DFT results

1. clean Si(001)-2x1, reaction SiH3CH3(g) → SiH2CH3* + H* (dissociative adsorption) at facing atoms of two dimer rows (bare Si and bare Si), 2.36 nm² cell: RPBE//r2SCAN+rVV10 (remark: r2SCAN+rVV10 missed its lab check on barriers; a lower path may exist; a state with two lone dangling bonds may have a lower, spin-polarized form) transition-state energy relative to the adsorbed state 0.15 eV, transition-state energy relative to the separated reactants 0.23 eV, Ea,rev 1.48 eV, overall energy barrier (largest rise from any state to a later one) 0.23 eV
2. α-cristobalite SiO2(101) terminated by 4.9 non-geminal single silanol groups per nm², reaction O-H* + SiMe3(OEt) → O-SiMe3* + EtOH (first ligand exchange), 1.63 nm² cell: rev-vdW-DF2//r2SCAN+rVV10 (remark: r2SCAN+rVV10 missed its lab check on barriers) transition-state energy relative to the adsorbed state 1.27 eV, transition-state energy relative to the separated reactants 0.45 eV, ΔE‡_rev (adsorbed products) 1.67 eV, overall energy barrier including desorption (largest rise from any state to a later one) 1.27 eV